formula, symmetry, case, functional, remark, result
a shorted capacitor of tetragonal (P4mm) PbTiO3 (001) between Pt(001) electrodes, -, "17 cation planes thick, ending in PbO, fcc Pt strained to fit the film, abrupt single-domain model, with Sr in place of all the outermost cations at its top interface, polarized toward the top interface", PBEsol on r2SCAN+rVV10 geometries, "the same calculation in HSE06 missed its lab check; carriers spilled into the film in r2SCAN+rVV10, so barriers and fields reflect a pinned band edge, not the interface", EC − EF at the interface that the polarisation points away from 0.95 eV; n-type Schottky barrier with polarisation pointing towards the interface -0.30 eV; EF − EV at the interface that the polarisation points away from 0.68 eV; hole barrier Φh at the interface with positive bound polarization charge 1.93 eV
amorphous 2:3:1 indium-gallium-zinc oxide, -, "O atom (bonded to 2 Ga and 1 Zn; 3.05 Å from the defect) at an O vacancy (charge +2; the missing O was bonded to 1 In and 2 Ga; nearest metals Ga at 2.2 Å, In at 2.3 Å, Ga at 2.4 Å, Ga at 3.4 Å and Zn at 3.5 Å)", LAK on r2SCAN geometries, such values missed their lab check; a learned potential made the glass, ¹⁷O quadrupolar coupling constant C_Q 5.02 MHz
amorphous InGaZnO4 of low density (5.53 g/cm³), -, "O atom (bonded to 1 In and 2 Ga; 2.89 Å from the defect) at an O vacancy (charge +2; the missing O was bonded to 2 In and 2 Ga; nearest metals In at 2.3 Å, Ga at 2.5 Å, In at 2.6 Å, Ga at 3.0 Å and Ga at 3.3 Å)", DFT (r2SCAN), such values missed their lab check; a learned potential made the glass, ¹⁷O quadrupolar coupling constant C_Q 5.60 MHz; quadrupole asymmetry parameter η 0.51
bare W(110), -, "HfCl4 adsorbed on a full inhibitor layer of methanesulfonic acid (bound by MeSO3H → CH3SO3* + ½ H2; 6.1 per nm²), 1.48 nm² cell", transition-state theory on optB88-vdW//r2SCAN+rVV10, not checked against measurements; with estimated vibrations, Arrhenius activation energy of molecular desorption at 250 °C 1.07 eV; log10(k_des/s⁻¹) for molecular desorption at 150 °C 5.5; log10(k_des/s⁻¹) for molecular desorption at 250 °C 8.0; log10(k_des/s⁻¹) for molecular desorption at 350 °C 9.6
pair of neutral Sc and W atoms in vacuum, -, "lowest state identified, atoms colliding head-on, vs. initial relative kinetic energy", scalar-relativistic r2SCAN, not checked against measurements, distance of closest approach at 300 eV 0.839 Å; distance of closest approach at 1000 eV 0.617 Å; distance of closest approach at 3000 eV 0.4401 Å
free-standing 2H-MoS₂ monolayer with Co at the Mo site, -, -, hybrid DFT (HSE06), such values missed their lab check, trap level Et − Ev (-1/0) 1.38 eV; trap depth Ec − Et (-1/0) 0.85 eV; ε(0/-1) − E_vac -5.00 eV; trap level Et − Ev (-2/-1) 2.32 eV; trap depth Ec − Et (-2/-1) -0.10 eV; ε(-1/-2) − E_vac -4.06 eV
"Mo(110), with half a layer of O in threefold hollows (2×1)", -, "Ga atom (bonded to 3 C, and to O of the surface) of intact adsorbed GaEt3, coverage 0.89 per nm²", r2SCAN ΔSCF on r2SCAN+rVV10 geometries, "its lab check passed, but had no case like this; its calibration, in a metal, may not carry over; at best metastable, as a reacted form is lower", "Ga 2p3/2 binding energy (referenced to the Fermi level, calibrated to one measured line) 1115.83 eV"
wurtzite GaN, P63mc, "Hg on Ga's site, in its lowest form at each charge", hybrid DFT (HSE06), not checked against measurements, "ε(+1/0) − E_VBM at ΔV/V = -1.5% (hydrostatic) 0.214 eV; ε(+1/0) − E_VBM at ΔV/V = +1.5% (hydrostatic) 0.235 eV; ε(+1/0) − E_VBM at -2% biaxial (001) strain 0.002 eV; ε(+1/0) − E_VBM at +2% biaxial (001) strain 0.269 eV; Fermi level above EV at which the stable charge state changes between +1 and 0, for the lowest-energy defect orientation at -1% strain under uniaxial stress along [100] 0.167 eV; Fermi level above EV at which the stable charge state changes between +1 and 0, for the lowest-energy defect orientation at +1% strain under uniaxial stress along [100] 0.239 eV"
"NO_ads → N_ads + O_ads on CoSi₂(111), Si-terminated", -, -, harmonic transition-state theory on RPBE//rev-vdW-DF2, the surface itself rearranges, log10 of the reverse reaction rate per site in s⁻¹ at unit coverages and 300 °C -1.1
bare monoclinic HfO2(-111), -, "ligand transfer O* + NbCl5 → O-NbCl4* + Cl*, which hands Cl to a top Hf atom (originally bonded to 6 O), 1.31 nm² cell", rev-vdW-DF2//r2SCAN+rVV10, not checked against measurements; a higher saddle may lie on the way, ΔE‡ relative to the adsorbed state 0.39 eV; energy of the transition state relative to the isolated reactants -2.50 eV; reverse barrier 0.53 eV
NHNH adsorbed on the Rh(211) surface, -, -, rev-vdW-DF2, -, nearest surface Rh distance from adsorbate N 2.06 Å; N–H bond length in the adsorbate 1.03 Å; d_N–N of the adsorbed species 1.40 Å
amorphous In-Zn oxide (In:Zn = 1:2), -, "O atom (bonded to 2 In and 2 Zn at 1.99 to 2.24 Å), defect-free, quenched sample 2", LAK on r2SCAN geometries, such values missed their lab check; a learned potential made the glass, ¹⁷O quadrupolar coupling constant C_Q 2.34 MHz
gas-phase dissociation BMe2(OtBu) → BMe2 + OtBu, -, -, B2GP-PLYP-D3(BJ)//ωB97X-D3(BJ), not checked against measurements, BDE at 0 K 5.77 eV
gas-phase reaction Al(CH3CH(CH3)O)(CH3)2 + Si(OH)(OSiH3)3 → Al(OSi(OSiH3)3)(CH3)2 + CH3CH(CH3)OH, -, second reactant: a molecular model of a lone silanol; surface modeled: silica, PBE0-D3(BJ)//ωB97X-D3(BJ), "not checked against measurements; the pair has a much lower bound form, so the molecule may stay on the site instead; the new group bends back onto the metal, which a surface may not allow", ΔHr(T = 298 K) -36.7 kJ mol⁻¹
(0001)-oriented β-Si₃N₄ with surface concentrations of 6.0 × 10¹⁴ NH₂/cm² and 6.0 × 10¹⁴ NH/cm², -, "Ta atom (in C8H24N4Ta; bonded to 4 N, and to N of the surface) of the adsorbed product of the step N-H* + Ta(NMe2)5 → N-Ta(NMe2)4* + HNMe2, surface coverage 0.67 nm⁻²", r2SCAN on r2SCAN+rVV10 geometries, the product may have lower forms, "Ta Bader charge (ground state) 2.56 e; Q_Bader of Ta (final state, incl. core-hole charge) 2.27 e; ΔN_Bader of the adsorbate (core-hole state minus ground state, overestimates charge transfer) 0.31"
PdSi, Pnma, "jump of one host Si atom into a neighboring Si vacancy, 3.54 Å jump with fractional vector -0.5, 0, 0.36", DFT (PBEsol), not checked against measurements, forward hop barrier 1.63 eV
pristine Ru(0001) surface, -, "reaction TiCl4 → TiCl3* + Cl* (dissociative adsorption), periodic surface cell, 1.01 nm²", r2SCAN+rVV10, -, ZPE contribution to the adsorption energy of the precursor state before reaction 0.01 eV
"methyl-terminated amorphous SiO₂ with residual OH (2.8 Si-CH₃ and 1.4 OH per nm²), a model of SiOCH", -, "RuO4 adsorbed on a full inhibitor layer of (dimethylamino)trimethylsilane (bound by SiMe3(NMe2) + H* → SiC3H9* + C2H7N; 0.7 per nm²), simulation cell cross-section 1.45 nm²", transition-state theory on ωB97M-V//r2SCAN+rVV10, not checked against measurements; one patch of a glass that a learned potential made; the slab may have a lower form; with estimated vibrations, Arrhenius activation energy of molecular desorption at 250 °C 0.47 eV; log10(k_des/s⁻¹) for molecular desorption at 150 °C 9.8; log10(k_des/s⁻¹) for molecular desorption at 250 °C 10.9; log10(k_des/s⁻¹) for molecular desorption at 350 °C 11.6
the gas-phase dissociative electron attachment e⁻ + SiMe(OSiH3) → Si(OSiH3) + CH3⁻, -, -, PBE0-D3(BJ)//ωB97X-D3(BJ), not checked against measurements, thermodynamic threshold energy at 0 K 3.14 eV
MoBr₄ → MoBr₃ + Br (gas phase), -, -, PBE0-D3(BJ)//ωB97X-D3(BJ), not checked against measurements, BDE at 0 K 2.89 eV
Si, -, -, DFT (r2SCAN), -, diagonal element of the isotropic on-site force-constant matrix of Si 13.8 eV/Å²
the gas-phase dissociative electron attachment e⁻ + WHCl3 → WCl3⁻ + H, -, -, ωB97M-V//ωB97X-D3(BJ), not checked against measurements, thermodynamic threshold energy at 0 K 0.98 eV
aqueous oxidation of the Si-Si bond of Si(SiH3)(CH3)(OH)-SiH3 (a cluster model of silicon with carbon) by peracetic acid, -, "extra explicit H2O: 3, etchant: 1 mol/L, reaction type: multistep oxidation", ωB97M-V/SMD//B3LYP-D4, this method missed its lab check; the change with temperature is unreliable, Gibbs free energy barrier at 80 °C (largest rise from the reactants or any preceding minimum) 112.5 kJ mol⁻¹; log10 of the pseudo-first-order Eyring rate constant per bond in s⁻¹ at 80 °C and 1 mol/L etchant -3.8
"H2O adsorbed on Ir(111), with a quarter layer of O in fcc hollows (2×2)", -, "coverage 0.98 per nm², intact", r2SCAN+rVV10, -, minimum O-Ir distance between adsorbate O and surface Ir 2.23 Å; largest change in oxygen-hydrogen bond length on adsorption 0.010 Å
bare GaAs(110), -, "N atom (in C6H18HfN3; bonded to 2 C and Hf, and to Ga of the surface) of the adsorbed product of the step Hf(NMe2)4 → Hf(NMe2)3* + NMe2*, coverage 0.74 per nm²", r2SCAN+rVV10, the product may have lower forms, minimum bond distance r_min(N–C) 1.48 Å; longest N–C bond length 1.49 Å; N–Hf bond length 2.22 Å; adsorbate–substrate bond distance d(N–Ga) 2.14 Å; perpendicular height above the outermost heavy atom of the adsorbate-free substrate 1.6 Å
bare Ru(0001) surface relative to amorphous SiO₂ with 4.1 OH nm⁻², -, "initial uptake of RuO4 after the inhibitor benzotriazole (100 Pa; a layer with a one-molecule gap in each cell wherever it stays), precursor partial pressure 10 Pa", transition-state theory on r2SCAN+rVV10 (no better than guessing on published processes), "this method missed its lab check on sticking probabilities; first steps on ideal surfaces, not a film's selectivity; one patch of a glass that a learned potential made; the limits are for a further step that takes 1 s or no time; the slab has a lower form; this approach missed its lab check on selectivity; uptake on Ru(0001) may be too high; uptake on SiO2 is rough", "lower bound on the orders of magnitude by which uptake is faster on Ru(0001) than on SiO₂ at 150 °C 11.3; lower bound on the orders of magnitude by which uptake is faster on Ru(0001) than on SiO₂ at 250 °C 7.1; lower bound on the orders of magnitude by which uptake is faster on Ru(0001) than on SiO₂ at 350 °C 6.5; upper bound of log_10(r_Ru(0001)/r_SiO₂), r = uptake rate, at 150 °C 23.4; upper bound of log_10(r_Ru(0001)/r_SiO₂), r = uptake rate, at 250 °C 8.8; upper bound of log_10(r_Ru(0001)/r_SiO₂), r = uptake rate, at 350 °C 10.0"
initially clean RuAl(110) after adsorption of 16.0 N atoms per nm², -, 1.00 nm^2 surface supercell, r2SCAN+rVV10, "a rebuilt layer, which a real surface needn't reach; from a provisional projection; r2SCAN+rVV10's magnetism here may be an artefact", "mean N-Al ICOHP (added N bonded to 3 Al and 2 Ru, with at least one of those over 0.6 Å above it) -5.37 eV; mean N-Al bond order ICOBI (added N bonded to 3 Al and 2 Ru, with at least one of those over 0.6 Å above it) 0.55; mean N-Ru ICOHP (added N bonded to 3 Al and 2 Ru, with at least one of those over 0.6 Å above it) -2.29 eV; mean N-Ru bond order ICOBI (added N bonded to 3 Al and 2 Ru, with at least one of those over 0.6 Å above it) 0.37"
amorphous In2O3, -, "O atom (neighbours In at 2.08 Å (which has 5 O), In at 2.12 Å (6 O), In at 2.14 Å (6 O)), defect-free, quenched sample 2", HSE06 ΔSCF on r2SCAN geometries, not checked against measurements; a learned potential made the glass, oxygen 1s core-level binding energy minus its mean value in the film without defects -0.05 eV
"TiN (100), bare", -, "TiCl4 adsorbed on a full inhibitor layer of butanethiol (bound by BuSH → C4H9S* + ½ H2; 5.6 per nm²), less one molecule per cell,, simulation cell cross-section 1.78 nm²", transition-state theory on rev-vdW-DF2//r2SCAN+rVV10, not checked against measurements; its electronic state is in doubt; the reference layer relaxed to a lower form; with estimated vibrations, log10(k_des/s⁻¹) for molecular desorption at 150 °C 12.7
solid C6H16Cl2GeN2 (SMILES CN(C)CC[N+](C)(C)[Ge-]([Cl])[Cl]), -, "molecular solid crystallizing in P21/c, primitive cell containing 4 formula units", r2SCAN-D4//rev-vdW-DF2, the same calculation in rev-vdW-DF2 missed its lab check on differences between like compounds, E_sub (no ZPE or thermal corrections) 111.3 kJ mol⁻¹; approximate solid-to-gas enthalpy change at 298 K (static energy change − 2RT) 106.4 kJ mol⁻¹; D4 dispersion correction to the static sublimation energy 50.0 kJ mol⁻¹
amorphous In-Ga-Zn oxide (In:Ga:Zn = 3:1:2), -, "Ga atom (bonded to 4 O; 3.67 Å from the defect) at interstitial H (charge -1; as a hydroxyl; nearest metals Ga at 2.4 Å, In at 2.6 Å, Zn at 2.7 Å, In at 2.7 Å and In at 2.9 Å)", DFT (r2SCAN), "not checked against measurements; a learned potential made the glass; metals trap two of the electrons, and in HSE06 such forms are almost never as stable as charge +1; includes a lasting rearrangement of the glass; without the cell's charged background, about 0.2 eV higher per unit of positive charge; with the core hole its sign may differ", initial-state contribution to the Ga 1s binding energy shift from the average over Ga atoms in the defect-free film 0.15 eV; defect-induced initial-state shift in the Ga 1s binding energy of the same atom 0.04 eV
the reaction BHOCH(CH2N(CH3)2)(CH3)* → BOCH(CH2N(CH3)2)(CH3)* + H* on Cu(111), -, -, optB88-vdW//rev-vdW-DF2, the same calculation in rev-vdW-DF2 missed its lab check, activation energy (Ea) relative to the adsorbed reactant state 0.45 eV